{"formula": "cobalt distannide", "sg": "Fm-3m", "case": "+1% biaxial strain in the (001) plane, other dimensions held", "xc": "optB88-vdW", "DOS near E_F (about ±0.2 eV) [states/eV per atom]": 0.692, "average band velocity magnitude at E_F [10⁵ m/s]": 4.733, "energy relative to the unstrained structure [meV per atom]": 2.515, "mean in-plane normal stress in the tension-positive convention [GPa]": 1.748}
{"formula": "β-molybdenum digermanide", "sg": "I4/mmm", "xc": "MS-PBEl", "DOS near E_F (about ±0.2 eV) [states/eV per atom]": 0.178, "average band velocity magnitude at E_F [10⁵ m/s]": 4.089}
{"formula": "ZrTaTi2Ge2", "sg": "P4mm", "xc": "HSE06", "DOS near E_F (about ±0.2 eV) [states/eV per atom]": 0.514}
{"formula": "Ti2MoCu", "sg": "P4/mmm", "xc": "r2SCAN", "DOS near E_F (about ±0.2 eV) [states/eV per atom]": 0.943, "average band velocity magnitude at E_F [10⁵ m/s]": 3.307}
{"formula": "CoNiTe2O2", "sg": "P4mm", "case": "-1.2% biaxial strain in the (001) plane", "xc": "PBEsol+SOC", "DOS near E_F (about ±0.2 eV) [states/eV per atom]": 0.663, "max. atomic spin moment m_s [Bohr magnetons]": 0.460, "highest atom-resolved orbital moment m_L in absolute value [Bohr magnetons]": 0.067}
{"formula": "Co2PdSn4", "sg": "R-3m", "xc": "PBEsol", "DOS near E_F (about ±0.2 eV) [states/eV per atom]": 0.590, "modulus of rigidity (Hill average) [GPa]": 50.76, "Hill Young's modulus E_H [GPa]": 133.6, "elastic tensor component C11 [GPa]": 169.9, "elastic tensor component C12 [GPa]": 99.81, "elastic tensor component C13 [GPa]": 90.35}
{"formula": "ZrTi2O", "sg": "Cmmm", "xc": "OFR2", "DOS near E_F (about ±0.2 eV) [states/eV per atom]": 0.609, "average band velocity magnitude at E_F [10⁵ m/s]": 2.958}
{"formula": "BaCaAuGa", "sg": "R3m", "xc": "TM", "DOS near E_F (about ±0.2 eV) [states/eV per atom]": 0.682}
{"formula": "Hf2RhAu3", "sg": "P4mm", "case": "+0.5% uniaxial strain along [110]", "xc": "HISS", "DOS near E_F (about ±0.2 eV) [states/eV per atom]": 0.324, "energy relative to the unstrained structure [meV per atom]": 0.396, "axial stress under uniaxial loading (tensile positive) [GPa]": 1.391}
{"formula": "NaMoCl6", "sg": "R-3", "case": "+2% uniaxial strain along [0001]", "xc": "SCAN", "DOS near E_F (about ±0.2 eV) [states/eV per atom]": 0.589, "spin polarization around the Fermi energy [%]": 100, "max. atomic spin moment m_s [Bohr magnetons]": 0.955}
{"formula": "Zr2TiSSe5", "sg": "Cm", "case": "at 0.5 GPa", "xc": "vdW-DF-cx", "DOS near E_F (about ±0.2 eV) [states/eV per atom]": 0.126}
{"formula": "VSn2S5Se", "sg": "P3m1", "xc": "LDA", "DOS near E_F (about ±0.2 eV) [states/eV per atom]": 0.303, "spin polarization around the Fermi energy [%]": 89.06, "max. atomic spin moment m_s [Bohr magnetons]": 1.123}
{"formula": "TiMo3B4", "sg": "Pmm2", "xc": "HSE06", "DOS near E_F (about ±0.2 eV) [states/eV per atom]": 0.280, "modulus of rigidity (Hill average) [GPa]": 227.4, "Hill Young's modulus E_H [GPa]": 549.5, "Poisson's ratio ν_H in the Hill approximation": 0.208, "longitudinal sound velocity v_l (polycrystalline) [km s⁻¹]": 8.915, "transverse elastic wave velocity in the polycrystal [km s⁻¹]": 5.410}
{"formula": "ScHfRuCo", "sg": "F-43m", "xc": "r2SCAN+rVV10", "DOS near E_F (about ±0.2 eV) [states/eV per atom]": 0.353, "average band velocity magnitude at E_F [10⁵ m/s]": 3.840}
{"formula": "TaNb2W2Mo", "sg": "Amm2", "xc": "HSE06", "DOS near E_F (about ±0.2 eV) [states/eV per atom]": 0.571}
{"formula": "Ir3CuAl4", "sg": "P4/mmm", "case": "on the lattice of Co3CuAl4", "xc": "r2SCAN", "DOS near E_F (about ±0.2 eV) [states/eV per atom]": 0.177}